Calculated properties

Calculations on SiGe (I212121) with PBEsol yield a calculated smallest direct gap of 0.598 eV. With PBE+D4, we obtain for Li2MgO6Si2 (R-3) a calculated smallest direct gap of 3.797 eV. Calculations on BiIn4Sb3 (Pmm2) with PBEsol yield a calculated band gap of 0.00 eV. With PBEsol, we obtain for Mg5O6Zn (P31m) a calculated smallest direct gap of 2.914 eV. With r2SCAN, we obtain for Fe2LaP2 (I4/mmm) ((001)-plane biaxial strain: +0.8%) a density of states within about 0.2 eV of the Fermi level of 0.665 states/eV per atom. Calculations on a 2D sheet of In2SeTe with HSE06 (remark: doubtful) yield an electron affinity of 4.03 eV. Calculations on N4Ti3Zr (Cmmm) with r2SCAN yield a density of states within about 0.4 eV of the Fermi level of 0.401 states/eV per atom. Calculations on HfO8SiZr2 (P-4m2) with MACE-MPA-0+D3(BJ) (machine-learned potential) (remark: without LO-TO splitting) yield a highest zone-center phonon frequency of 717 cm⁻¹. Calculations on Ge3Si7 (R3m) ((0001)-plane biaxial strain: +1%) with PET-OMAD-S (machine-learned potential) yield a volume of 21.1 Å³ per atom. Calculations on Mg3Hg (Pm-3m) with PBEsol yield a bulk modulus of 47 GPa. With LDA, we obtain for Al2AsP (R3m) an elastic constant C13 of 41.43 GPa, an elastic constant C33 of 160.9 GPa and an elastic constant C44 of 40.42 GPa. Calculations on NiPt (R-3m) with PBEsol yield a density of 16.21 g/cm³, a mean distance to the nearest neighbour of 2.603 Å, a lattice constant a of 2.676 Å, a lattice constant c of 12.57 Å and a mean distance from the Ni site to its 12 nearest neighbours of 2.640 Å. With PBEsol, we obtain for GeO6Si2 (C222) a volume of 14.9 Å³ per atom. With PBEsol, we obtain for Lu2O7Si2 (P2_1/m) (remark: without LO-TO splitting) a highest zone-center phonon frequency of 1033 cm⁻¹. With PBEsol, we obtain for As5Ga8In2Sb5 (Cm) a lattice constant a of 34.57 Å, a lattice constant b of 4.232 Å, a lattice constant c of 7.321 Å, a density of 5.505 g/cm³, a mean distance to the nearest neighbour of 2.523 Å and a β of the conventional cell of 94.12 °. With PBEsol, we obtain for BaZr3O6 (P4/mmm) a formation energy of -2.82 eV per atom.